Calculated properties

Rb2K2CdP2 (space group R-3m, no. 166) was studied in BEEF-vdW, where its calculated direct gap E_g,dir equals 0.800 eV.
La4AgZn2Al (space group C2, no. 5) was studied in BEEF-vdW (remark: doubtful: it includes the strain energy of another functional's geometry), where its E_f equals -0.31 eV/atom.
RuPd4NiSi3 (space group Amm2, no. 38) was studied in HSE06, where its calculated band gap equals 0.00 eV.
Within AM05, SrAg3Al2 (space group P6/mmm) (-1.5% uniaxial strain along [0001]) (remark: doubtful) is found to have an E_strain of 1.729 meV/atom.
Ga2Al5N4Bi3 (space group R3m, no. 160) was studied in optB88-vdW, where its calculated band gap equals 0.00 eV.
ScInCS (space group P2/m, no. 10) was studied in HSE06, where its calculated band gap equals 0.00 eV.
SnHg4SeTe4 (space group Imm2, no. 44) was studied in r2SCAN+rVV10, where its directionally averaged hole effective mass (harmonic mean) equals 1.444 m_e.
PdNi3GeSi3 (space group R3) was studied in N12, where its density of electronic states g(E) within roughly 0.2 eV on either side of the Fermi level equals 0.363 states/eV per atom.
Y3Al3Ta2O14 (space group C2, no. 5) was studied in MACE-MPA-0 (machine-learned potential), where its bulk elastic modulus equals 109 GPa.
La2ScO2 (space group I4/mmm) was studied in HSE06, where its volume per atom equals 27.9 A^3/atom.
SrCu4Sn2 (space group I4/mcm) (+2.4% biaxial strain in the (001) plane, other dimensions held) was studied in HSE06, where its density of electronic states g(E) within roughly 0.4 eV on either side of the Fermi level equals 0.255 states/eV per atom and its average of the two in-plane principal stresses (tension taken as positive) equals 3.606 GPa.
Mn3Co4Ga (space group P4/mmm) was studied in PBEsol, where its total magnetic moment per atom equals 1.51 μB per atom.
Within HSE06+D3(BJ), C34H28N4 (space group C2/m, no. 12) (remark: without LO-TO splitting) is found to have a top zone-centre optical mode of 3251 1/cm.
Within TM, In7AlSb8 (space group Amm2, no. 38) (-3% uniaxial strain along [010]) (remark: doubtful: the gap is so narrow that the bands may be crossed or inverted) is found to have a calculated band gap of 0.10 eV.
V6AlSn (space group P-3, no. 147) was studied in HSEsol, where its density of electronic states g(E) within roughly 0.4 eV on either side of the Fermi level equals 0.873 states/eV per atom.
Within PBEsol, SmZn5 (space group P6/mmm, no. 191) is found to have a calculated band gap of 0.00 eV.